At the r2SCAN+rVV10 level, Sn₅Se₆ (#12) shows a tin 5s occupation number per atom of 1.8, an occupied Sn 5s band centre relative to EF of -6.18 eV, a tin 5p occupation number per atom of 1.8, a selenium 4p occupation number per atom of 4.5 and an occupied Se 4p band centre relative to EF of -3.16 eV. At the r2SCAN level, Ba₂Ni₂Ag (#71) shows a barium 5p occupation number per atom of 6.0, an occupied Ba 5p band centre relative to EF of -13.95 eV, a nickel 3d occupation number per atom of 9.1, an occupied Ni 3d band centre relative to EF of -1.19 eV, a silver 4d occupation number per atom of 9.8 and an occupied Ag 4d band centre relative to EF of -5.08 eV. At the r2SCAN+rVV10 level, NaBi(IO3)4 (Cc) shows a bismuth 6s occupation number per atom of 1.9, a band center ε_6s − E_VBM of occupied Bi states of -7.60 eV, a bismuth 6p occupation number per atom of 1.2, a band center ε_6p − E_VBM of occupied Bi states of -4.39 eV, an iodine 5p occupation number per atom of 2.2 and a band center ε_5p − E_VBM of occupied I states of -5.17 eV. According to r2SCAN+rVV10, TaTe2 (C2/m) has a tantalum 5d occupation number per atom of 4.0, an occupied Ta 5d band centre relative to EF of -2.68 eV, a tellurium 5s occupation number per atom of 1.8, an occupied Te 5s band centre relative to EF of -11.55 eV, a tellurium 5p occupation number per atom of 4.2 and an occupied Te 5p band centre relative to EF of -3.25 eV. At the r2SCAN level, EuZnSn (#62) shows a tin 5s occupation number per atom of 1.4, an occupied Sn 5s band centre relative to EF of -7.73 eV, a tin 5p occupation number per atom of 3.4 and an occupied Sn 5p band centre relative to EF of -2.43 eV. According to r2SCAN, MgSn(SO₄)₃ (#161) has a tin 5s occupation number per atom of 0.6, a band center ε_5s − E_VBM of occupied Sn states of -9.46 eV, a tin 5p occupation number per atom of 1.0, a band center ε_5p − E_VBM of occupied Sn states of -7.11 eV, a sulfur 3p occupation number per atom of 1.2 and a band center ε_3p − E_VBM of occupied S states of -6.30 eV. At the r2SCAN level, Fe₃GaAl (#166) shows an aluminum 3p occupation number per atom of 2.3 and an occupied Al 3p band centre relative to EF of -3.29 eV. At the r2SCAN level, Nb₂FePdSn₂ (#122) shows a niobium 4d occupation number per atom of 4.2, a band center ε_4d − E_VBM of occupied Nb states of -2.04 eV, an iron 3d occupation number per atom of 7.0, a band center ε_3d − E_VBM of occupied Fe states of -1.38 eV, a palladium 4d occupation number per atom of 9.1 and a band center ε_4d − E_VBM of occupied Pd states of -4.25 eV. According to r2SCAN, ScPO₄ (#186) has a scandium 3d occupation number per atom of 1.2, a band center ε_3d − E_VBM of occupied Sc states of -2.90 eV, a phosphorus 3p occupation number per atom of 1.0, a band center ε_3p − E_VBM of occupied P states of -4.71 eV, an oxygen 2p occupation number per atom of 5.0 and a band center ε_2p − E_VBM of occupied O states of -2.38 eV. At the r2SCAN level, CaLaAuSi₃ (#69) shows a silicon 3p occupation number per atom of 3.2 and an occupied Si 3p band centre relative to EF of -3.42 eV. At the r2SCAN level, Li2YAtO6 (R-3) shows an yttrium 4d occupation number per atom of 1.1, a band center ε_4d − E_VBM of occupied Y states of -2.42 eV, an astatine 6p occupation number per atom of 1.5, a band center ε_6p − E_VBM of occupied At states of -5.07 eV, an oxygen 2p occupation number per atom of 5.0 and a band center ε_2p − E_VBM of occupied O states of -1.60 eV. According to r2SCAN, Ba₂V₄Te₃O₁₈ (#15) has a tellurium 5p occupation number per atom of 1.8, a band center ε_5p − E_VBM of occupied Te states of -4.30 eV, an oxygen 2p occupation number per atom of 4.9 and a band center ε_2p − E_VBM of occupied O states of -2.28 eV.